[MS1] InAlTe2 [Cm]: CBM effective mass = 0.30 m_e
[PBEsol] FrMnBr3 [P63/mmc] (remark: not the ground state): CBM effective mass = 1.37 m_e
[MS-PBEl] LuScCCl₂ [P2/m, No. 10]: CBM effective mass = 0.54 m_e
[r2SCAN] nickel niobium vanadium oxide (NiNbVO₆) [P1, No. 1] (remark: doubtful): CBM effective mass = 2.42 m_e
[PBEsol] Au2GaAlO4 [Pmma] (remark: doubtful: the gap is so narrow that the bands may be inverted): CBM effective mass = 0.46 m_e
[PBEsol] magnesium strontium sulfide (Mg₂SrS₃) [P3̄m1, No. 164]: CBM effective mass = 0.45 m_e
[r²SCAN+D3(BJ)] Ba₂Bi₂O₂Te₃ [C2/m, No. 12] (remark: doubtful): CBM effective mass = 0.28 m_e
[PBEsol] sodium aluminum selenide (NaAlSe₂) [R3̄m, No. 166]: CBM effective mass = 0.35 m_e
[PBEsol] Sr2BN2Cl [R-3m]: CBM effective mass = 0.41 m_e
[MS0] FrRb2Ag3Sb2 [R-3m]: CBM effective mass = 0.34 m_e
[LDA] ZnIn₂SeS₃ [Cm, No. 8]: CBM effective mass = 0.14 m_e
[EV93] Cd₃AsClI₂ [Pm, No. 6]: CBM effective mass = 0.20 m_e
[r²SCAN+D4] Na2CdBr4 [Cmmm]: CBM effective mass = 0.39 m_e
[r2SCAN] LaTeF [P4/nmm, No. 129]: CBM effective mass = 0.44 m_e
[PBEsol] MgBeSi₂P₄ [I4̄, No. 82]: CBM effective mass = 0.42 m_e
[r2SCAN] aluminum cadmium indium oxide (AlCdInO₄) [R3m, No. 160]: CBM effective mass = 0.26 m_e
[r²SCAN+SOC] strontium calcium antimonide (SrCa₂Sb₂) [P3̄m1, No. 164]: CBM effective mass = 0.60 m_e
[MS1] Ag₂HgSiS₄ [I4̄2m, No. 121]: CBM effective mass = 0.19 m_e
[r2SCAN] LaBiO4 [I41/a]: CBM effective mass = 0.48 m_e
[r2SCAN] BaSeBr [Immm]: CBM effective mass = 0.55 m_e
[r2SCAN] CsMg2Hg2As3 [Pmmm]: CBM effective mass = 0.07 m_e
[mBJ] YGaO3 [R3c]: CBM effective mass = 0.55 m_e
[r2SCAN] Ca2NF [Fd-3m]: CBM effective mass = 0.48 m_e
[PBEsol] Al4NP3 [P-4m2]: CBM effective mass = 0.24 m_e
[LDA] BaSrTlTaO6 [F-43m]: CBM effective mass = 0.36 m_e
[PBEsol] strontium magnesium hydride (SrMg₂H₆) [P3̄1m, No. 162]: CBM effective mass = 0.50 m_e
[optPBE-vdW] strontium gallium phosphide (SrGa₂P₂) [P6₃/mmc, No. 194] (remark: doubtful): CBM effective mass = 0.07 m_e
[PBEsol] In2Te5 [I4/m]: CBM effective mass = 0.30 m_e
[PBEsol] calcium tin telluride (CaSnTe₂) [R3̄m, No. 166]: CBM effective mass = 0.18 m_e
[WC] ordered Rb₀.₅Na₀.₂₅K₀.₂₅H [Cmmm, No. 65]: CBM effective mass = 0.50 m_e
[HISS+SOC] ordered Al₀.₈Ga₀.₂As [Imm2, No. 44] (remark: doubtful): CBM effective mass = 0.31 m_e
[WC] ScTaN₂O [Ima2, No. 46]: CBM effective mass = 0.44 m_e